Computed values

rev-vdW-DF2 gives decomposition of adsorbed Mo(CH2CHCH2)4 to adsorbed Mo(CH2CHCH2)3 and adsorbed CH2CHCH2 on the Mo(110) surface a Mo-C distance in the transition state (breaking bond) of 2.67 Å, a magnitude of the transition state's imaginary frequency (rigid slab) of 225 cm-1, a net Bader charge on the adsorbate in the transition state of -1.40 e and a zero-point correction to the forward barrier of 0.05 eV.